Simulation summary

Calculations on the gas-phase protolysis Ru(C2H5)Cp(CO)2 + CH3OH → Ru(CH3O)Cp(CO)2 + C2H6 with ωB97M-V//ωB97X-D3(BJ) yield a κ_Eck at 100 °C for the highest-lying TS of 4.8, a κ_Eck at 200 °C for the highest-lying TS of 2.4, a κ_Eck at 300 °C for the highest-lying TS of 1.8 and a κ_Eck at 400 °C for the highest-lying TS of 1.5. With ωB97M-V//ωB97X-D3(BJ) (ωB97X-V for some structures), we obtain for the gas-phase protolysis Ru(CH3)Cp(CO)2 + HCl → Ru(CH3)Cl(CO)2 + CpH a κ_Eck at 100 °C for the highest-lying TS of 1, a κ_Eck at 200 °C for the highest-lying TS of 1, a κ_Eck at 300 °C for the highest-lying TS of 1 and a κ_Eck at 400 °C for the highest-lying TS of 1. Calculations on the gas-phase abstraction Si(CH3)3(N(CH3)2) + O → Si(CH3)3(N(CH2)(CH3)) + OH with ωB97M-V//ωB97X-D3(BJ) yield a κ_Eck at 100 °C for the highest-lying TS of 1, a κ_Eck at 200 °C for the highest-lying TS of 1, a κ_Eck at 300 °C for the highest-lying TS of 1 and a κ_Eck at 400 °C for the highest-lying TS of 1. With ωB97M-V//ωB97X-D3(BJ), we obtain for the gas-phase protolysis TaClI4 + HCl → TaCl2I3 + HI a κ_Eck at 100 °C for the highest-lying TS of 1.3, a κ_Eck at 200 °C for the highest-lying TS of 1.2, a κ_Eck at 300 °C for the highest-lying TS of 1.1 and a κ_Eck at 400 °C for the highest-lying TS of 1.1.